1. In6NbSbTe4 (space group C2/m, monoclinic): r²SCAN elastic-constant Debye temperature T_D 153.9 K
2. In2La (space group Fd-3m, cubic): HSE computed band-gap energy 0.00 eV
3. AlTa3 (space group Cmcm, orthorhombic): OFR2 electronic DOS in a window of about ±0.2 eV centered on the Fermi energy 0.485 states/eV per atom
4. Bi2CaZr (space group R-3m, rhombohedral), -2.4% axial strain in the [1-100] direction: r²SCAN electronic DOS in a window of about ±0.2 eV centered on the Fermi energy 0.226 states/eV per atom, average v_F 5.673 10⁵ m/s, strain energy 3.323 meV atom⁻¹, uniaxial stress σ (positive in tension) -1.459 GPa
5. B19 VPt (space group Pmma): optB88-vdW lowest optical phonon frequency at Γ (imaginary shown as negative) 79.54 cm⁻¹
6. B4HfLu (space group Pmmm, orthorhombic), using the HfZrB4 cell parameters: DFT-LDA electronic DOS in a window of about ±0.2 eV centered on the Fermi energy 0.186 states/eV per atom
7. 2H-niobium(IV) sulfide, +3% axial strain in the [11-20] direction: r2SCAN+D3(BJ) cell volume per atom 19.5 Å³ per atom
8. Cd4SeTe5Zn2 (space group P3m1, trigonal): r²SCAN cell volume per atom 31.9 Å³ per atom